Pb3EuI8 (R-3m)
functional: r2SCAN+rVV10
in-plane (ab) hole effective mass: 11 m_e

FeTi₃V₂(PO₄)₆ (R3)
functional: r2SCAN+U
CBM effective mass: 20.00 m_e

CH₄N₃Rb (Pnma)
functional: r2SCAN+rVV10
me* along b: 0.56 m_e
electron effective mass along the c axis: 4.3 m_e
electron effective mass along a: 5.2 m_e

C₅H₆FN₃O₃ (P2₁/m)
functional: r2SCAN+rVV10
CBM effective mass: 4.40 m_e

CeB₄ (P4/mbm)
functional: DFT (r2SCAN)
interband imaginary permittivity ε″ at 0.5 eV: 36
interband imaginary permittivity ε″ at 0.75 eV: 28
interband imaginary permittivity ε″ at 1 eV: 21
interband imaginary permittivity ε″ at 1.25 eV: 18
interband imaginary permittivity ε″ at 1.5 eV: 14
interband imaginary permittivity ε″ at 2 eV: 23

CaY5Al3 (P63/mcm)
functional: DFT (r2SCAN)
calculated Eg: 0.0 eV

HfNbNiGe2 (C2/m)
functional: DFT (r2SCAN)
mean interband ε″ (800–2500 nm): 30

Ag₃Zn₂ (C2/m)
functional: DFT (r2SCAN)
Fermi-level DOS projected onto Ag 4d orbitals (per eV per Ag atom): 0.032
Fermi-level DOS projected onto Zn 3d orbitals (per eV per Zn atom): 0.004

LaZnAl (Pnma)
functional: DFT (r2SCAN)
average Bader volume per La atom: 24.4 Å3
average Bader volume per Zn atom: 23.3 Å3
average Bader volume per Al atom: 21.2 Å3

TaIr₃Ga₂ (P4/mmm)
functional: DFT (r2SCAN)
CIELAB lightness L*: 78
CIELAB red-green coordinate a*: -6
CIE b*: 7
chroma C*: 10

CsEuCr₂O₈ (P3̄m1)
functional: DFT (r2SCAN)
in-plane (ab) hole effective mass: 9.5 m_e

C17H15ClO (P-1)
functional: r2SCAN with spin–orbit coupling
valence-band spin splitting: 0.00 meV
VB spin-splitting coefficient α: 0.00 eV Å
conduction-band spin splitting: 0.00 meV
spin-splitting parameter α of the conduction band: 0.00 eV Å

La₂Pd₂Pt₅Sb (P4/mbm)
functional: DFT (r2SCAN)
density of states at the Fermi level with spin-orbit coupling: 0.31 per eV per atom

C₁₆H₁₆CuN₄O₈ (P1̄)
functional: r2SCAN+rVV10
average Bader volume per N atom: 13.9 Å3
average Bader volume per H atom: 3.9 Å3
average Bader volume per Cu atom: 9.3 Å3
average Bader volume per C atom: 8.9 Å3
average Bader volume per O atom: 16.6 Å3

NpP₂O₆F₂ (C2/m)
functional: r2SCAN+rVV10
total magnetic moment per atom: 0.0 μB per atom

Ra₂PuN₃ (Cmcm)
functional: DFT (r2SCAN)
Pu–N nearest-neighbor distance: 1.95 Å
Ra–N nearest-neighbor distance: 2.94 Å